DFT results

Compound & Case & Theory & Remark & Result \\
\hline
amorphous ZrO2/amorphous Al2O3 heterostructure & Zr atom (bonded to 7 O at 1.99 to 2.35 Å; 2.0 Å from the defect's centre; 2.4 Å into the amorphous ZrO2 from the interface) at an O vacancy (charge +2; 4.2 Å into the amorphous ZrO2 from the interface) in a stack & HSE06 ΔSCF & atoms' shifts narrowly missed their lab check; one small model of the interface; includes a wider rearrangement of the stack; atoms move off their sites & Zr 3d binding energy shift with respect to the same atom without the defect 0.20 eV \\
interface model of orthorhombic Hf0.5Zr0.5O2(100) on a-SiO2 & Zr atom (bonded to 6 O at 2.04 to 2.26 Å; 2.3 Å from the defect's centre; 4.0 Å into the orthorhombic Hf0.5Zr0.5O2 from the interface) at an O vacancy (charge +2; 4.5 Å into the orthorhombic Hf0.5Zr0.5O2 from the interface) in a stack & PBEsol ΔSCF on HSE06 geometries & atoms' shifts narrowly missed their lab check; one small model of the interface; the alloy is an ordered stand-in & ΔE_B(Zr 3d) relative to the mean defect-free o-Hf0.5Zr0.5O2 line 0.36 eV; initial-state contribution to the Zr 3d core-level shift, referenced to the mean line in defect-free orthorhombic Hf0.5Zr0.5O2 0.39 eV; final-state term of ΔE_B(Zr 3d) relative to the mean E_B inside defect-free orthorhombic Hf0.5Zr0.5O2 -0.03 eV \\